Calculated properties

When the W-Re-Be compound WRe3Be8 [P3m1, trigonal] is calculated with r2SCAN, the Im ε_inter at ħω = 0.5 eV is 76, the Im ε_inter at ħω = 0.75 eV is 43, the Im ε_inter at ħω = 1 eV is 34, the Im ε_inter at ħω = 1.25 eV is 32, the Im ε_inter at ħω = 1.5 eV is 33 and the Im ε_inter at ħω = 2 eV is 24.